{"compound": "Na2PdSb", "space_group": "F-43m", "method": "anisotropic Eliashberg theory in PBEsol", "superconducting temperature by anisotropic Eliashberg theory [K]": 1.8}
{"compound": "LiP2SbSe6", "space_group": "P-31c", "method": "r2SCAN meta-GGA", "density [g/cm³]": 4.18, "energy above competing phases [meV/atom]": -22, "cohesive energy [eV/atom]": 3.02}
{"compound": "CuSiZr", "space_group": "P6_3/mmc", "system": "wavelength: 633, thickness: 10", "method": "DFT (PBEsol)", "yellowness b*": 4, "chroma C*": 5, "share of sunlight that a flat surface absorbs [%]": 48, "transmittance of daylight through a film 10 nm thick [%]": 29, "width of the hyperbolic range of photon energy [eV]": 0.00, "contrast of the reflectance between polarisations at 633 nm [points]": 5}
{"compound": "IrK2Se6", "space_group": "R-3", "method": "r2SCAN+rVV10", "volume [Å³ per atom]": 25}